compound	symmetry	case	method	remark	result	experiment
Sn2GeSi	R3m	+3.6% biaxial strain in the (0001) plane	PBE0	-	theoretical lowest direct band-gap energy E_dir 0.807 eV	-
tetragonal AgInS2	-	-	DFT-PBEsol	doubtful: the gap is so narrow that the bands may be inverted	hole effective mass (harmonic mean over directions) 0.145 m0	-
NaCl-type BaSe	-	(001) in-plane biaxial strain of -0.75%	DFT-PBEsol	-	mass per unit volume 5.112 g/cm3; mean nearest-neighbour (NN) spacing 3.265 angstrom; shortest Se–neighbor distance in the first coordination shell 3.265 angstrom; longest Se bond length in the first coordination shell 3.296 angstrom; out-of-plane strain normal to (001) 0.210 %	unstrained BaSe (cubic, Fm-3m): density = 5.02 g/cm³ (298 K)
LiTi2Cr6O13	R-3	-	DFT (r2SCAN)	-	largest local magnetic moment (spin contribution) 3.040 μ_B	-
Ag9InSn2	P-6m2	-	PET-OMAD-S (machine-learned potential)	-	volume 18.6 Å³ per atom	-
SnSe2	I-42d	-	SevenNet-l3i5+D3(BJ) (machine-learned potential)	-	E_f -0.30 eV/atom	SnSe2 (P-3m1): formation enthalpy = -124.7 kJ/mol (298 K)
AlBN2	P-6m2	-	PBE+D3(BJ)	-	cell length a 2.868 angstrom; unit cell dimension c 6.827 angstrom; mass per unit volume 2.247 g/cm3; mean nearest-neighbour (NN) spacing 1.656 angstrom	-
Rb4TiPtBr12	P-3m1	(0001) in-plane biaxial strain of +0.8%	DFT-PBEsol	doubtful	hole effective mass (harmonic mean over directions) 1.310 m0	-